Formula  Symmetry  System  Functional  Remark  Result
MoSi<sub>2</sub>  I4/mmm  free-standing (110) slab, 1.13 nm thick,, 5 atomic layers, 300 K, current along [1-10]  RPBE on rescaled r²SCAN geometries  not checked against measurements  ballistic electrical conductance per unit width with a rigid -0.2 eV shift of the Fermi level 4.46 G₀/nm; ballistic electrical conductance per unit width with a rigid -0.1 eV shift of the Fermi level 4.98 G₀/nm; ballistic electrical conductance per unit width with a rigid +0.1 eV shift of the Fermi level 7.00 G₀/nm; ballistic electrical conductance per unit width with a rigid +0.2 eV shift of the Fermi level 8.17 G₀/nm
(2×1) Si(100) with Cl on every dimer atom, one each  -  etch step (*Ge)SiCl3 → *GeCl + SiCl2(g) (SiCl2 leaving; once the site has reacted with 2 Cl2; Ge in place of two of the site's Si neighbours), 1.18 nm² cell  r²SCAN+rVV10  includes the strain of a crowded layer  ZPE correction to E<sub>a</sub> -0.03 eV; ZPE correction to ΔE<sub>r</sub> to the separated products -0.07 eV